Calculated properties

SrTa4O11 [P6322], Pd substituting for Ta (site 1 of 2), 1 in 8 by r2SCAN → ΔE_sub 11.7 eV
K2OsRuO6 [R-3m, No. 166] by r2SCAN (remark: doubtful) → formation enthalpy -1.4 eV per atom
Li2O [Pnma, No. 62], substitutional As on the O site, 1/16 substitution by PBEsol+D3(BJ) → total magnetization of the cell 1 μB, maximum local spin moment 0.257 μB
Hf2TaSe6 [R-3] by HSE06+D3(BJ) → DOS within ~0.4 eV of EF 0.318 states/eV per atom
NaLi2CrO4 (100) [I-42m, No. 121], thickness t = 10.0 Å by HSE06 → E_vac − E_CBM 4.2 eV
ZnAlSiN3 [P1, No. 1], substitutional Pb on the Al site, 1/6 substitution by r2SCAN → lattice parameter a 5.044 Å, b lattice parameter 5.436 Å, c 5.439 Å, ⟨d⟩ from the doped site to its 4 NNs 2.240 Å, ΔV_atom/V_atom 3.979 %
In5Al3As8 [Cm, No. 8], neutral vacant As site (site 5 of 8), 32-atom host supercell, chemical potentials taken from the elemental phases by r2SCAN (remark: doubtful: it includes the strain energy of another functional's geometry) → formation energy 3.3 eV
MgCoZn12 (100) [C2/m, No. 12], thickness t = 10.4 Å by r2SCAN → specific surface energy 1.2 J m-2
NbAu4Ag (110) [P4/mmm, No. 123], thickness t = 4.1 Å by PBEsol (remark: doubtful) → DOS within ~0.2 eV of EF 0.492 states/eV per atom
La2Au7Al3 [P2/m, No. 10], neutral interstitial B, 24-atom host supercell, chemical potentials taken from the elemental phases by mBEEF (remark: doubtful: it includes the strain energy of another functional's geometry) → formation energy 2.0 eV
NiAs-type IrSb (11-20), thickness t = 8.0 Å by r2SCAN+SOC → electron work function 5.0 eV
Ga4AlP2As3 [P1], neutral Ga vacancy (site 3 of 4), 30-atom cell by LDA (remark: doubtful) → total magnetization of the cell 0.469 μB, maximum local spin moment 0.054 μB
HgSb2SeSCl2 [Cm, No. 8] by HSE06 (remark: doubtful: it relaxed to a cell whose proportions differ from the given one's by over 8%) → V/N 31 Å³/atom
In4Al3P4As3 [Cm, No. 8], substitutional Sb on the P site (site 3 of 4), 1/12 substitution by HSE06 (remark: doubtful: it includes the strain energy of another functional's geometry) → ΔE_sub 0.9 eV
Ta2VN3 [R32, No. 155] by PBEsol+DMFT → highest long-lived on-site d-electron moment in the paramagnetic (PM) phase 0.091 μB, maximum short-time (τ = 0) d-shell moment 1.642 μB, m*/m_band 1.121
CaLa2Ni2 (110) [Cmmm, No. 65], thickness t = 12.1 Å by MS-PBEl → DOS within ~0.2 eV of EF 1.030 states/eV per atom
Ca6PtO8 [Fm-3m, No. 225], substitutional S on the O site (6-fold site), 1/32 substitution by r2SCAN-L (remark: doubtful: it includes the strain energy of another functional's geometry) → ΔE_sub 3.8 eV
Co3NiCu10 [C2, No. 5] by PBEsol → average bond length from Co to its 12 closest atoms 2.497 Å, average bond length from Ni to its 12 closest atoms 2.495 Å
Zr2Ta3Si4 [P2_1/c, No. 14] by OFR2 (remark: doubtful: it includes the strain energy of another functional's geometry) → formation enthalpy -0.8 eV per atom
CrPS3Te [C2/m, No. 12] by LDA (remark: doubtful) → harmonic mean of the directional hole effective masses 0.949 m₀
CaFAt [P4/nmm, No. 129], ultrathin sheet, layer count 3 by rVV10 → calculated Eg^dir 3.007 eV
RbLiBr2 [Immm], (100) surface, 6.4 Å film by HSE06 → specific surface energy 0.2 J m-2
Mg2MnNi3 (10-10) [P6_3/mmc, No. 194], thickness t = 4.2 Å by HISS (remark: doubtful) → electron work function 3.5 eV
Pd3Au8 (001) [C2/m, No. 12], thickness t = 9.9 Å by HSE06 → electron work function 5.1 eV
Pd4Pt2Ge3 [Amm2, No. 38] by PBEsol (remark: doubtful: the cell and its end members may not have kept one structure) → mixing energy relative to Pt2Ge and Pd2Ge in the P-62m structure -29.43 meV atom⁻¹
B4P3As [P3m1], (11-20) surface, 4.8 Å film by r2SCAN → specific surface energy 1.7 J m-2
TiAu4 [C2/m, No. 12], substitutional Pb on the Ti site, 1/6 substitution by MACE-MPA-0 (machine-learned potential) → ΔE_sub 1.8 eV
Rb2Mn3Se4 [Ibam, No. 72], neutral Mn self-interstitial, 36-atom supercell by r2SCAN (remark: not the ground state) → total magnetization of the cell 63 μB, maximum local spin moment 4.500 μB
Ta10Ga6N [P-31m, No. 162], substitutional Ge on the Ga site, 1/12 substitution by r2SCAN (remark: doubtful: the average over energy may be far from the value at the Fermi level itself, and can even change the other way) → DOS within ~0.4 eV of EF 0.348 states/eV per atom
Co4V2SiGe3 [Amm2, No. 38] by PBEsol (remark: doubtful) → formation enthalpy -0.1 eV per atom
MgTiFe4 [F-43m, No. 216] by PBEsol (remark: doubtful) → DOS within ~0.4 eV of EF 0.807 states/eV per atom, spin polarization near the Fermi level 6.98 %, maximum local spin moment 1.554 μB
Pt6CuSb [P4/mmm, No. 123], substitutional Co on the Pt site (next to 4 Cu and 8 Pt), 1/24 substitution by SOGGA → DOS within ~0.4 eV of EF 0.764 states/eV per atom, spin polarization near the Fermi level -10.62 %, maximum local spin moment 2.015 μB